GGA-PBEsol predicts that MgZn2O3 (I4/mmm) (at 6 GPa) (remark: without LO-TO splitting) has a highest zone-center phonon frequency of 533 cm⁻¹.